Q: What does BEEF-vdW give for intermetallic Nb<sub>2</sub>Ru<sub>3</sub>IrCo<sub>2</sub> (space group Pmm2)?
A: The density of states within about 0.2 eV of the Fermi level is 1.052 states/eV per atom.